ML HfSe2/ML In2Te3 vdW heterostructure (In2Te3 in the polar α-In2Se3 phase), (toward HfSe2) minus (away from HfSe2) polarization, 2×2 on √3×√3 rotated by 30°, polar layer strained to fit by rev-vdW-DF2 with spin-orbit coupling (remark: not checked against measurements; rough, as the gap is nearly or fully closed) → Δ[⟨φ⟩(HfSe2 atoms) − ⟨φ⟩(polar-layer atoms)] 0.460 V